InGeSbTe₃ (P3m1) (on the lattice of InGeGaTe3) was studied in r2SCAN, where its c-axis resistivity–mean free path product equals 93.76 10⁻¹⁶ Ω m².

bcc V (+1.5% uniaxial strain along [111]) was studied in r2SCAN+rVV10, where its c-axis resistivity–mean free path product equals 3.399 10⁻¹⁶ Ω m², its E(ε) − E(0) equals 0.695 meV per atom and its longitudinal stress in uniaxial tension (+) or compression (−) equals 1.089 GPa.